Computed values

| Formula | Case | Method | Remark | Result |
|---|---|---|---|---|
| Si(100)-(2×1):H with one H per dimer atom | reaction Si-H* + SiH3(NSi2H6) → Si-SiH3* + disilazane, 1.18 nm² supercell | HSE06-D3(BJ)//r2SCAN+rVV10 | not checked against measurements | ΔE_rxn (separated reactants → adsorbed products) -0.34 eV; ΔE_rxn (separated reactants → separated products) 0.06 eV; energy cost of desorbing the volatile by-product 0.40 eV |
| As(NMe2)3 adsorbed on bare Cu(111) | coverage 1.14 per nm², intact | rev-vdW-DF2 | - | shortest interfacial As-Cu bond, adsorbate As to substrate Cu 2.40 angstrom |
| substitutional N at the O site in a-InGaZnO with In:Ga:Zn = 5:1:6 | original O-site coordination: Ga, Zn and In at 1.82, 1.85 and 2.06 Å, respectively | HSE06 | a learned potential made the glass; not checked against measurements, and a related check on crystals missed; one site in one model | transition level ε(+/-) measured from the VBM 1.52 eV |
| amorphous Ga-Zn oxide (Ga:Zn = 1:5) | O atom (neighbours Zn at 1.84 Å (which has 4 O), Zn at 1.89 Å (4 O), Zn at 1.91 Å (3 O); 2.93 Å from the defect) at interstitial H (charge -1; as H on metal; nearest metals Zn at 1.6 Å, Zn at 1.7 Å, Zn at 3.2 Å, Zn at 3.2 Å and Zn at 3.2 Å) | HSE06 on r2SCAN geometries | such values missed their lab check; a learned potential made the glass; usually not the lowest form at this charge | oxygen-17 quadrupolar coupling C_Q 5.06 MHz; EFG asymmetry parameter η 0.01 |